{"formula": "Th4AmO10 (thorium americium oxide)", "sg": "I4/mmm", "xc": "r²SCAN", "Th 6d electron count per atom (filled states)": 1.3, "normalized first moment of the occupied Th 6d projected density of states about E_F [eV]": -3.49, "Th 5f electron count per atom (filled states)": 0.6, "normalized first moment of the occupied Th 5f projected density of states about E_F [eV]": -2.18, "Am 6d electron count per atom (filled states)": 1.2, "normalized first moment of the occupied Am 6d projected density of states about E_F [eV]": -3.50}